Calculated properties

Within r2SCAN, Ir₂MnGa (space group Fm-3m) is found to have a heat of formation of -0.50 eV atom⁻¹.